Simulation summary

With r²SCAN+rVV10, we obtain for the reaction Hf-O + HCl → Hf-Cl + H-O of one molecule with one Hf-O bond in glassy Hf₂Si₂O₅N₂ (at one 2.04 Å bond picked for a low transition state, with the attacked Hf bonded to 2 N and 3 O, and the leaving O to 3 Hf at angles of 100° and 143° to the bond, in the product) (remark: a learned potential made the glass; the molecule splits at another bond first; the attacked bond doesn't fully break) a net charge on the attacked Hf by Bader partitioning of 2.54 e, a Bader effective charge of the departing O atom of -1.34 e, a Bader charge on the Cl atom of the molecule of -0.72 e and a Bader charge on the transferred H atom of 0.65 e.

Calculations on the reaction Hf-O + CH3OH → Hf-OCH3 + H-O of one molecule with one Hf-O bond in glassy HfSiO₄ (at one 2 Å bond picked for a low transition state, with the attacked Hf bonded to 6 O, and the leaving O to 1 Si and 1 Hf at an angle of 164° to the bond, in the product) with r²SCAN+rVV10 (remark: a learned potential made the glass; other bonds change too) yield a net charge on the attacked Hf by Bader partitioning of 2.66 e, a Bader effective charge of the departing O atom of -1.45 e, a Bader charge on the O atom of the molecule of -1.24 e and a Bader charge on the transferred H atom of 0.63 e.